We ran r²SCAN on WRuIr2Pt (space group C2/m) and found that its formation energy is -0.3 eV/atom.
We ran HSE06 on Ca₂CrMn₂O₂P₂ (space group I4/mmm) and found that its theoretical band gap is 0.5 eV.
When BaO₅RuSn (space group Pmma) is calculated with r²SCAN, the volume is 13 Å³/atom.
We ran HSE06 on Cu₂IrRe₂RhS₈ (space group I4̄) and found that its theoretical band gap is 1.4 eV.
When HoMn₁₂ (space group I4̄m2) is calculated with PBEsol+DMFT at 600 K with a fixed double counting (remark: 4f levels left out; 4f moments left out), the magnetic ions' share of the states at the poorer edge of the gap by DMFT, taken as 0 if there is no gap or a wide band sets it is 0.00 % and the mean lasting moment of the Mn atoms by DMFT is 3.23 μB.
We ran r2SCAN+rVV10 on CoAu2Te5 (space group P-1) (remark: the magnetic order is undecided) and found that its largest atomic moment is 0.08 μB, its magnetisation is 0.00 T, its size of the spin polarisation at Fermi level is 6 % and its lead of parallel spins over the best other order is 0.0 meV per magnetic atom.
We ran r2SCAN+rVV10 on HgO₃Re (space group P4mm) and found that its volume is 16 Å³/atom.
When CuAsTe (space group Pnma) is calculated with HSE06, the net magnetic moment is 0.0 μB/atom.